First-principles data

Task: estimate the r²SCAN result for monoclinic (P21/c) Hf0.5Zr0.5O2 with Pb on 6.25% of the cation sites and compensating vacancies on 3.12% of the O sites (stress-free, one quasi-random Hf15Zr15Pb2O62 cell).
Answer: mean static permittivity (at fixed strain) 20.2, lowest principal static permittivity (at fixed strain) 17.1, middle principal static permittivity (at fixed strain) 21.6 and highest principal static permittivity (at fixed strain) 22.1

Task: estimate the LDA result for La/Al co-doped SrTiO3 perovskite (4 La replacing Sr and 4 Al replacing Ti per 8 f.u.) (one quasi-random cell, stress-free, space group Cc, pseudocubic axes a ≤ b ≤ c, single domain at 0 K and fixed strain) (remark: the same calculation in r2SCAN+rVV10 missed its lab check; omits the quantum motion that keeps real SrTiO3 non-polar).
Answer: mean static permittivity 41.0, static permittivity along a 41.1, static permittivity along b 40.9 and static permittivity along c 40.9

Q: What does LDA give for rutile TiO2 with 2 La for Ti and 2 Cl for O in 8 formula units (lowest arrangement found, stress-free, space group P1, the ideal rutile cell's axes a ≤ b, single domain at 0 K and fixed strain) (remark: the same calculation in r2SCAN+rVV10 missed its lab check; the rutile cell is probably only metastable; the rutile cell is partly reconstructed; undoped rutile TiO2 comes out much too soft)?
A: The mean static permittivity is 25.6, the static permittivity along a is 27.1, the static permittivity along b is 26.9 and the static permittivity along c is 22.9.

Task: estimate the LDA result for SrTiO3 (perovskite, 8 f.u. cell, 4 Ba in place of Sr) (one quasi-random cell, (001) film at -2% biaxial strain, space group P42mc, pseudocubic axes a ≤ b, single domain at 0 K and fixed strain) (remark: the same calculation in r2SCAN+rVV10 missed its lab check; for one orientation of the dopants; the cell is polar, so this may be a frozen ferroelectric's response; omits the quantum motion that keeps real SrTiO3 non-polar).
Answer: mean static permittivity 69.6, static permittivity normal to the film 35.4, static permittivity along a 86.8, static permittivity along b 86.8 and static permittivity along c 35.4